Ni2MnIn (Fm-3m), (110) surface, 6.3 Å film by AM05 -> near-Fermi-level density of states (DOS, window half-width ≈ 0.2 eV) 0.674 states/eV per atom, spin polarization around the Fermi energy -22.33 %, highest spin moment of any atom 3.901 μB
RhZnSb (F-43m), (110)-oriented surface, film thickness 17.1 Å by DFT (r2SCAN) -> near-Fermi-level density of states (DOS, window half-width ≈ 0.2 eV) 0.529 states/eV per atom
TaPt, (110)-oriented film, film thickness ca. 9 Å, Miller–Bravais indices {11-22} in the hexagonal parent, Ni substitution at the outermost Pt positions by hybrid DFT (HSE06) -> near-Fermi-level density of states (DOS, window half-width ≈ 0.2 eV) 0.575 states/eV per atom
Ti6N2O (P-31m), (10-10)-oriented surface, film thickness 13.4 Å by HISS -> near-Fermi-level density of states (DOS, window half-width ≈ 0.2 eV) 0.334 states/eV per atom
In2B2As3Sb (Cm) by DFT (PBEsol) -> near-Fermi-level density of states (DOS, window half-width ≈ 0.2 eV) 0.196 states/eV per atom
TaWS2Se2 (Cm), ultrathin sheet, layer count 2 by DFT (LDA) -> near-Fermi-level density of states (DOS, window half-width ≈ 0.2 eV) 0.506 states/eV per atom
Sr3Au2Ga4 (C2/m) by DFT (PBEsol) -> near-Fermi-level density of states (DOS, window half-width ≈ 0.2 eV) 0.485 states/eV per atom
Fe2Ni7 (P-31m), (0001)-oriented surface, film thickness 12.0 Å by DFT (PBEsol) -> near-Fermi-level density of states (DOS, window half-width ≈ 0.2 eV) 1.051 states/eV per atom, spin polarization around the Fermi energy -69.24 %, highest spin moment of any atom 2.645 μB
Hf3NbCN2 (I4mm), (100)-oriented surface, film thickness 9.0 Å by r²SCAN+SOC -> near-Fermi-level density of states (DOS, window half-width ≈ 0.2 eV) 0.477 states/eV per atom
Rh3Ni (I4/mmm), (100)-oriented surface, film thickness 3.7 Å by hybrid DFT (HSE06) -> near-Fermi-level density of states (DOS, window half-width ≈ 0.2 eV) 0.474 states/eV per atom, spin polarization around the Fermi energy -52.78 %, highest spin moment of any atom 1.440 μB
La4Sn2O (I4/mmm), (100)-oriented surface, film thickness 7.2 Å by DFT (r2SCAN) -> near-Fermi-level density of states (DOS, window half-width ≈ 0.2 eV) 1.168 states/eV per atom
Heusler Rh2CuSn (Fm-3m), (110) surface, 6.5 Å film by r²SCAN+SOC -> near-Fermi-level density of states (DOS, window half-width ≈ 0.2 eV) 0.808 states/eV per atom